First-principles data

Task: estimate the RPBE + dilute-defect thermodynamics with r²SCAN vibrations result for Al vacancy in Ni2Al3 (P-3m1) (site of multiplicity 1 and symmetry -3m.) (remark: the same calculation in r2SCAN missed its lab check on diffusion in compounds).
Answer: log10 of the equilibrium concentration per lattice site at 400 °C (stoichiometric crystal) -18.8, log10 of the equilibrium concentration per lattice site at 400 °C (0.2 at.% excess Al) -19.4 and log10 of the equilibrium concentration per lattice site at 400 °C (0.2 at.% excess Ni) -17.8

Task: estimate the ωB97M-V//ωB97X-D3(BJ) result for the gas-phase ion-pair formation e⁻ + BMe(OtBu) → BMe⁺ + OtBu⁻ + e⁻ (remark: not checked against measurements).
Answer: thermochemical threshold energy at 0 K 11.64 eV

Q: What does optB88-vdW//r²SCAN+rVV10 give for (1-ethyl-1,4-cyclohexadiene)(ethylbenzene)ruthenium adsorbed on a full inhibitor layer of acetic acid (bound by AcOH + NH2* → C2H3O2* + NH3; 4.3 per nm²), less one molecule per cell, on a-Si3N4 surface bearing 4.3 NH2 groups and 4.3 NH groups per nm² (in-plane cell area 1.16 nm²) (remark: not checked against measurements; crowded by its periodic images; one patch of a glass that a learned potential made; the slab has a lower form)?
A: The molecular adsorption energy (negative if bound) is -1.29 eV.

Task: estimate the r²SCAN result for Si-doped tetragonal ZrO2 (P42/nmc) with 6.25% of the cation sites substituted (polar-phase (001) in-plane lattice, ε_∥ = -1%, this phase in its lowest-energy epitaxial orientation, single quasirandom Zr30Si2O64 supercell) (remark: the same calculation in r2SCAN+rVV10 missed its lab check; the tetragonal cell is distorted, and is tetragonal only on average).
Answer: mean static permittivity (at fixed strain) 38.0, static permittivity normal to the film (at fixed strain, with its fourfold axis in the film's plane) 42.8, lowest principal static permittivity (at fixed strain) 19.1, middle principal static permittivity (at fixed strain) 38.3 and highest principal static permittivity (at fixed strain) 56.6

Q: What does ωB97M-V//ωB97X-D3(BJ) give for an intermediate in the gas-phase ligand-exchange reaction HfF4 + TiCl4 → HfClF3 + TiCl3F (singlet state, after bond formation but before bond cleavage) (remark: not checked against measurements)?
A: The enthalpy at 298 K relative to the separated reactants is -46.3 kJ/mol.

Q: What does ωB97M-V//ωB97X-D3(BJ) give for the gas-phase ion-pair formation e⁻ + InMe3(py) → InMe2(py)⁺ + CH3⁻ + e⁻ (py: pyridine) (remark: not checked against measurements)?
A: The thermochemical threshold energy at 0 K is 7.51 eV.

Q: What does r²SCAN give for regular Hf-O bond near the a-HfO2/a-In2O3 interface (1.5 Å into the amorphous HfO2 from interface 2, total charge 0, reaction: among the atoms of Hf-O + H2, a step that breaks In-O, In-O, In-O, In-O, In-O, O-Hf and H-H and forms In-O, In-O, In-O, In-O, In-O, In-O, In-O, O-H and O-H) (remark: one path at one site in one model; a more direct path may be much lower; an end point may not be fully relaxed; may include a change elsewhere in the stack; more than one step, with one saddle converged; not checked against measurements)?
A: The forward barrier is 0.98 eV.

Q: What does RPBE give for Ti substituting for Ru at the metastable form of the coincidence interface of RuAl(110) with O-terminated α-quartz SiO2(0001) (1.26 nm² of interface per solute atom, surface cell ratio 10:6, relative rotation 0°, residual SiO2 strain 1.1% / -1%) (remark: the same calculation in r2SCAN missed its lab check; an idealized interface, with no sites tried inside the SiO2; the partner has distorted; the clean interface may be only metastable; the host has moments that may be an artifact; the interface was relaxed in a higher electronic state; the conductor would break within itself first; the fracture surfaces are metastable; the bare oxygen-rich face may have a lower form)?
A: The Rice-Wang change in the work of separation per solute atom (negative if embrittling) (solute on the RuAl fracture surface) is 1.20 eV.